DFT results

NV₂ (P-31m), Ta interstitial (Taᵢ) by PBEsol on r²SCAN geometries (remark: not checked against measurements; it pushes an atom of V off its site) -> solution energy (against bulk Ta) 5.62 eV
OH-covered monoclinic HfO₂(-111) (2.3 terminal OH nm⁻², 2.3 bridging OH nm⁻²), band of the rock of CH3 bonded to C (mixed with the rock of CH2 bonded to two C; twist of CH2 bonded to two C; one mode per cell) at the reacting site after the step O-H* + Ru(EtCp)(dmpd) → O-Ru(EtCp)* + Hdmpd (dmpd = 2,4-dimethylpentadienyl), cell area 1.3 nm² by r²SCAN+rVV10 (remark: the product may have lower forms) -> share of the named motion in the band 43 %
amorphous Ga-Zn oxide (Ga:Zn = 1:1), Ga atom (bonded to 4 O at 1.82 to 1.88 Å) (the 3rd highest in coupling of 3 such), defect-free, quenched sample 4 by r²SCAN with semicore states (remark: such values missed their lab check; a learned potential made the glass; the sign means little, as η is near 1) -> quadrupole coupling C_Q of ⁷¹Ga 10.8 MHz
single adatom of Pd at a step of type A (square microfacet) on Ni(111) by RPBE (remark: the same calculation in r2SCAN+rVV10 missed its lab check on metal adatoms) -> adsorption energy at the step's foot, from the free atom (negative if bound) -3.381 eV
hydroxylated m-ZrO₂(-111) at a bridging OH coverage of 4.5 nm⁻², Si atom (bonded to H and 3 N) of intact adsorbed SiH(NMe2)3, at a coverage of 0.75/nm² by HSE06 ΔSCF on r²SCAN+rVV10 geometries (remark: its lab check passed, but had no case like this; a bond of the surface opens) -> core-level Si 2p3/2 binding energy (from the vacuum level of the adsorbate-free surface, calibrated to one measured line) 106.51 eV
N vacancy with added O near the interface of Si₃N₄ on the polar faces of GaN, 1.4 Å into amorphous Si₃N₄ from interface 2 (N face, (000-1), of GaN) by HSE06 hybrid DFT (remark: one site in one model; one charge is only metastable; this method missed its lab check) -> transition level above valence band of GaN (+1/0) 3.68 eV
beta-N₄Si₃, Bi dopant on a Si site (Bi(Si)), charge state -1, off-site Bi (interstitial–vacancy-like), free-carrier scattering neglected, defect concentration 1×10²⁰ cm⁻³, directionally averaged by PBEsol (partly with r²SCAN force constants) + T-matrix and Boltzmann transport (remark: the same calculation in r2SCAN missed its lab check on dopants that give free carriers; the defect's scattering is probably a little low; this method makes the pure crystal's conductivity far too high) -> lattice thermal conductivity at 300 K (with only the defect's force-constant change) 71.8 W/(m K)
α-cristobalite SiO₂(101) with a single-silanol surface concentration of 4.9 × 10¹⁴ cm⁻², reaction O-InMe2* + H → O-InMe* + CH4 (ligand's removal by a hydrogen atom; following O-H* + InMe3 → O-InMe2* + CH4; the grafted In is bonded to one O and one OH of the surface), 1.63 nm² supercell by RPBE//r²SCAN+rVV10 (remark: not checked against measurements; an electron probably moves, or a bond changes, on adsorption; the surface has already gained unpaired spins) -> adsorption energy before reaction (negative if bound) -0.39 eV
cubic O₃Y₂, Ni dopant on an Y site (Ni(Y)), Y site, CN = 6 (O), d_avg = 2.28 Å, M = 1 μB (q = -2), 0 μB (q = -3), metastable at q = -3 by HISS (remark: it has rearranged away from the named sites; a lower electronic state was found; one charge would lose its carrier to a band) -> mass-weighted displacement ΔQ between the charge states (-2/-3) 5.39 amu^½ Å, largest displacement of an atom between the charge states (-2/-3) 0.62 Å
AlN, Tc dopant on an Al site (Tc(Al)), charge -2, spin 2, about Cs symmetry, nucleus: N with 4 Al at 1.87 to 1.91 Å, 3.4 Å from the atom with the most spin, mean of 2 alike by r²SCAN on HSE06 geometries (remark: in a test radical the isotropic part was over 25% off the all-electron value) -> isotropic ¹⁴N hyperfine coupling a 3.09 MHz, axial ¹⁴N hyperfine coupling b (A∥ = a + 2b) 0.40 MHz
the gas-phase silylation Pt(CH3)2(cod) + Si2Cl6 → Pt(SiCl3)(CH3)(cod) + SiCl3CH3, cod: 1,5-cyclooctadiene by ωB97M-V//ωB97X-D3(BJ) (remark: not checked against measurements; part of the path wasn't followed, so the barrier may be higher) -> transition-state enthalpy at 298 K (relative to the separated reactants, singlet path, step 1 of 2) 120.6 kJ/mol
molybdenum interstitial in amorphous Y₂O₃, mean of per-cell minimum-energy sites by r2SCAN meta-GGA (remark: not checked against measurements; a learned potential made the glass; charge or spin leaves the guest in some cells) -> transition level above valence band (+1/0) 3.50 eV
reaction Ir(C2H4)2(acac)* → Ir(CH3C(O)CC(CH3)O)(C2H4)2* + H* on Ir(111) precovered with 5.6 CO per nm², 1.61 nm² cell, acac: acetylacetonate by harmonic transition-state theory on optB88-vdW//rev-vdW-DF2 (remark: the same calculation in rev-vdW-DF2 missed its lab check on clean surfaces' barriers; the barrier may be too high, as the path starts above the reactants' lowest state; may be too fast, as any rise to the separated fragments isn't counted) -> log10 of the forward rate constant in s⁻¹ (200 °C) 1.8, log10 of the forward rate constant in s⁻¹ (300 °C) 3.7, log10 of the forward rate constant in s⁻¹ (400 °C) 5.0, log10 of the reaction probability per collision from the gas (300 °C, if the layer doesn't block it) -2.2
near-interface N_O in an a-Al₂O₃/a-InGaZn₄O₇ stack, mixed Al/Zn coordination (2 Al, 2 Zn), 0.0 Å inside a-Al₂O₃ from interface 1 by HSE06 hybrid DFT (remark: one site in one model) -> net spin moment (charge state +1) 0.00 μB, length of the N atom's shortest bond, to O (charge state +1) 1.537 Å, intrinsic atomic orbital (IAO) charge of the N atom (charge state +1) -0.82 e
In₂O₃ (amorphous), In atom (bonded to 6 O; 2.74 Å from the defect) at interstitial H (charge -1; as a hydroxyl; nearest metals In at 2.6 Å, In at 2.7 Å, In at 2.7 Å, In at 2.9 Å and In at 2.9 Å) by r2SCAN meta-GGA (remark: not checked against measurements; a learned potential made the glass; metals trap two of the electrons, and in HSE06 such forms are almost never as stable as charge +1; includes a lasting rearrangement of the glass; without the cell's charged background, about 0.2 eV higher per unit of positive charge; with the core hole its sign may differ) -> initial-state In 1s binding-energy shift (relative to its element's mean in the defect-free film) -0.18 eV, initial-state In 1s binding-energy shift (relative to the same atom without the defect) -0.15 eV
isolated Al atom adsorbed on 1L-WSe₂ at +1.5% biaxial strain by rev-vdW-DF2 (remark: the same calculation in r2SCAN+rVV10 missed its lab check on barriers; the program warned about an electronic state) -> hopping diffusion barrier in the easiest direction 0.175 eV